Simulation summary

## La substituting for Hf in a stack of monoclinic HfO2(010) sandwiched between W(110) electrodes with 5.6 extra O atoms/nm², 2.7 Å from the electrode's outer plane at interface 1, at a site bonded to 6 O, 9.4×10¹³ per cm²
PBEsol results
remark: one site in one model
Bader electron transfer from the defect to the electrode: -0.32
qB(La), the net Bader charge: 1.94 e

## Cl replacing O in amorphous HfO2 between platinum (111) electrodes, 2.1 Å from the electrode's outer plane at interface 1, at a site bonded to 2 Hf + 1 Pt, 9.9×10¹³ per cm²
LAK results
remark: one site in one model; includes another atom's leaving its site; run without spin
Bader electron transfer from the defect to the electrode: 0.43
qB(Cl), the net Bader charge: -0.60 e

## oxygen monovacancy in a TiN(111)/Hf0.5Zr0.5O2 (orthorhombic)/TiN(111) trilayer containing 5.6 surplus O atoms per nm², 3.8 Å from the electrode's outer plane at interface 2, in the orthorhombic Hf0.5Zr0.5O2, at a site bonded to 1 Hf + 2 Zr, 6.3×10¹³ per cm²
LAK results
remark: one site in one model
Bader electron transfer from the defect to the electrode: -0.01

## F interstitial in a TiN(001)/monoclinic HfO2(010)/TiN(001) stack containing 3.7 additional O per nm², 2.6 Å from the electrode's outer plane at interface 1, 9.4×10¹³ per cm²
LAK results
remark: one site in one model
Bader electron transfer from the defect to the electrode: -0.41
qB(F), the net Bader charge: -0.78 e

## V_O in TiN(001)/a-ZrO2/TiN(001) with 5.2 additional O/nm², 3.9 Å from the electrode's outer plane at interface 2, in the amorphous ZrO2, at a site bonded to 3 Zr, 8.6×10¹³ per cm²
r2SCAN results
remark: one site in one model; the defect moves or rebonds away from this site; includes another atom's leaving its site
Bader electron transfer from the defect to the electrode: 0.69
minimum Zr-Zr distance across the vacant site: 3.45 Å

## N on O's site in a stack of amorphous HfO2 between Ti3AlC(001) electrodes, 8.8 Å from the electrode's outer plane at interface 1, in the amorphous HfO2, at a site bonded to 3 Hf, 7.2×10¹³ per cm²
r2SCAN results
remark: one site in one model
Bader electron transfer from the defect to the electrode: -0.15
qB(N), the net Bader charge: -1.77 e
nearest-neighbour distance of the N atom (N–Hf): 2.13 Å

## Si on Hf's site in a stack of monoclinic HfO2(010) between Mo(110) electrodes with 5.6 more O per nm², 3.1 Å from the electrode's outer plane at interface 1, in the monoclinic HfO2, at a site bonded to 7 O, 9.4×10¹³ per cm²
HSE06 results
remark: one site in one model; includes another atom's leaving its site
Bader electron transfer from the defect to the electrode: -0.11
qB(Si), the net Bader charge: 3.27 e

## Al on Zr's site in a stack of orthorhombic Hf0.5Zr0.5O2 between W(001) electrodes with 6.0 more O per nm², 3.1 Å from the electrode's outer plane at interface 1, in the orthorhombic Hf0.5Zr0.5O2, at a site bonded to 7 O, 7.5×10¹³ per cm²
LAK results
remark: one site in one model
Bader electron transfer from the defect to the electrode: -0.38
qB(Al), the net Bader charge: 2.59 e